Computed values

formula; case; method; remark; log10 of the rate of crossing the barrier in s⁻¹ (from the gas at 1 Torr, per free site, 100 °C); log10 of the rate of crossing the barrier in s⁻¹ (from the gas at 1 Torr, per free site, 200 °C); log10 of the rate of crossing the barrier in s⁻¹ (from the gas at 1 Torr, per free site, 300 °C); log10 of the rate of crossing the barrier in s⁻¹ (from the gas at 1 Torr, per free site, 400 °C)
α-cristobalite SiO2(101) with 4.9 single silanols per nm²; "reaction O-AlMeCl* + H2 → O-AlHCl* + CH4 (co-reactant's ligand exchange; following O-H* + AlMe2Cl → O-AlMeCl* + CH4; the grafted Al is bonded to one O and one OH of the surface), 1.63 nm² cell"; transition-state theory on HSE06-D3(BJ)//r2SCAN+rVV10; r2SCAN+rVV10 missed its lab check on barriers; -21.8; -16.5; -13.0; -10.6